crystal	space group	method	remark	energy of mixing from Zr2Pt2AlBi and Hf2Pt2AlBi in the I-42d structure [meV/atom]
Hf3ZrPt4Al2Bi2	No. 5	HSE06	doubtful: it includes the strain energy of another functional's geometry	-0.209